Simulation summary

## the gas-phase oxidative addition TaHCp2 + H2O → TaH2Cp2(OH)
r2SCAN-D4//ωB97X-D3(BJ) results
remark: the same calculation in ωB97M-V missed its lab check on transition metals' reaction enthalpies; strong spin-orbit coupling is left out; the path may end in a higher isomer of the product
molar reaction enthalpy ΔrH at T = 298 K: -134.6 kJ mol⁻¹

## Si-Si bond cleavage in Si(SiH3)2(OH)-SiH3 (a cluster model of silicon) by OH⁻ in aqueous solution, 4 additional explicit H₂O, etchant at 1 mol L⁻¹, associative reaction path
LC-ωPBE-D3(BJ)/SMD//B3LYP-D4 results
remark: this method missed its lab check
Gibbs free energy of the reactant complex relative to the separated reactants at 25 °C: -11.4 kJ mol⁻¹
Gibbs free energy difference ΔG at 25 °C of transition state 1 (Si-O formation accompanied by H transfer) with respect to the sum of the isolated reactants: 26.4 kJ mol⁻¹
G_rel of the 1st intermediate (adduct, T = 25 °C, referenced to separated reactants): 22.0 kJ mol⁻¹
Gibbs free energy ΔG at 25 °C of the second transition state, in which the Si–Si bond breaks, referenced to infinitely separated reactants: 44.6 kJ mol⁻¹
ΔG of the second intermediate vs. separated reactants (bond broken, new group bound to the center, 25 °C): 22.2 kJ mol⁻¹
G(TS3, H transfer) − G(isolated reactants) at 25 °C: 22.6 kJ mol⁻¹

## the reaction Cu(hfac)(cod)* → Cu(CF3C(O)CC(CF3)O)(cod)* + H* on Al-terminated θ-CuAl2(001) precovered with 13.7 H per nm², 1.83 nm² cell, cod: 1,5-cyclooctadiene, hfac: hexafluoroacetylacetonate
harmonic transition-state theory on RPBE//rev-vdW-DF2 results
remark: the surface itself rearranges; the layer rearranges into a higher form than its reference, and a lower one may exist; may include a further rebuilding of the surface; may be too fast, as any rise to the separated fragments isn't counted
log10 γ (reaction probability per gas-phase collision with the surface, no blocking by the layer, 300 °C): -34.3

## Ru_i in amorphous SnO2, in charge state +4, mean value across supercells
r2SCAN results
remark: a learned potential made the glass; charge or spin leaves the guest in some cells; an electronic state is unsure; a saddle is unconfirmed
Bader charge of Ru at the highest-energy point of the migration path: 1.87 e
saddle-point net spin moment for migration: 3 μB
first-neighbor distance of Ru at the saddle point for migration: 1.73 Å
deformation energy of the glass at the diffusion transition state: 12.76 eV